Computed values

Q: What does ωB97X-D3(BJ) give for the transition state of the gas-phase ligand exchange SiH2I2 + Si(CH3)3(N(CH3)2) → SiH2IN(CH3)2 + SiI(CH3)3 (singlet path)?
A: The distance between the Si and I atoms of the bond being made is 2.84 Å and the forming-bond Si-I Mayer BO is 0.53.